| Compound | Case | Functional | Interatomic distance R(Mo-F) of the cleaving bond [Å] | Mo-F Mayer bond order (breaking bond) | Interatomic distance R(Si-N) of the cleaving bond [Å] | Si-N Mayer bond order (breaking bond) | Length of the forming Mo–N bond [Å] | Mayer bond index for the forming Mo-N bond |
|---|---|---|---|---|---|---|---|---|
| transition state of the gas-phase ligand exchange MoF6 + SiH3N(CH3)2 → Mo(N(CH3)2)F5 + SiH3F | along the singlet reaction coordinate | ωB97X-D3(BJ) | 2.17 | 0.41 | 2.03 | 0.55 | 2.15 | 0.77 |